hydroxylated monoclinic HfO2(-111), with 2.3 terminal OH and 2.3 bridging OH per nm², surface O atom (bonded to 2 Hf, and to C of the adsorbate; 0.5 Å below the adsorbate-free surface's top heavy atom) beside intact adsorbed hexafluoroacetylacetone (enol), coverage 0.76 per nm²
functional: r2SCAN ΔSCF on r2SCAN+rVV10 geometries
remark: its lab check passed, but had no case like this; at best metastable, as a reacted form is lower; a bond of the surface opens
core-level O 1s binding energy (from the vacuum level of the adsorbate-free surface, calibrated to one measured line): 537.06 eV
core-level O 1s binding-energy shift (relative to the substrate's own line): 1.85 eV
initial-state part of the O 1s shift (relative to the substrate's own line): 1.09 eV
final-state (screening) part of the O 1s shift (relative to the substrate's own line): 0.76 eV

clean RuAl(110) surface, O atom (in CO; bonded to C) of reacted tricarbonyl(2,3-dimethylbutadiene)ruthenium (split into C8H10O2Ru (on Al and Ru) and CO (on Ru)), adsorption density 1.00 nm⁻²
functional: r2SCAN ΔSCF on r2SCAN+rVV10 geometries
remark: its lab check passed, but had no case like this; other products may be lower
core-level O 1s binding energy (from the Fermi level, calibrated to one measured line): 530.69 eV

α-cristobalite SiO2(101) slab with single (Q3) silanols at a coverage of 4.9 nm⁻², surface O atom (bonded to H and Si, and to Mo of the adsorbate; donating an H bond to O; 0.1 Å below the adsorbate-free surface's top heavy atom) beside the adsorbed product of the step O-MoCl4* + MeOH → O-MoCl3(OMe)* + HCl (earlier: MoCl5 binds at O-H and loses Cl as HCl), adsorption density 0.61 nm⁻²
functional: r2SCAN ΔSCF on r2SCAN+rVV10 geometries
remark: its lab check passed, but had no case like this; the product may have lower forms
core-level O 1s binding energy (from the vacuum level of the adsorbate-free surface, calibrated to one measured line): 539.03 eV
core-level O 1s binding-energy shift (relative to the substrate's own line): 1.06 eV
initial-state part of the O 1s shift (relative to the substrate's own line): 1.16 eV
final-state (screening) part of the O 1s shift (relative to the substrate's own line): -0.10 eV

hydroxylated (-111) face of monoclinic-phase ZrO2 bearing 4.5 bridging OH groups per square nanometer, surface O atom (bonded to O and 3 Zr; 2.7 Å below the adsorbate-free surface's top heavy atom) beside reacted XeF2 (split into Xe (with no bond to the surface) and 2 × F (on Zr)), adsorption density 0.75 nm⁻²
functional: PBEsol ΔSCF on r2SCAN+rVV10 geometries
remark: its lab check passed, but had no case like this; other products may be lower
core-level O 1s binding energy (from the vacuum level of the adsorbate-free surface, calibrated to one measured line): 536.87 eV
core-level O 1s binding-energy shift (relative to the substrate's own line): 2.04 eV